{"formula": "molybdenum(VI) sulfide", "sg": "Imma, no. 74", "case": "(001)-plane biaxial strain: -1%", "xc": "r²SCAN+SOC", "electronic density of states near the Fermi level (within about 0.2 eV) [states/eV per atom]": 0.687, "E_strain [meV atom⁻¹]": 2.271, "average in-plane normal stress (+ tensile, − compressive) [GPa]": -1.770}
{"formula": "SrTiPt2In", "sg": "I-4m2, no. 119", "xc": "rVV10", "electronic density of states near the Fermi level (within about 0.2 eV) [states/eV per atom]": 1.074}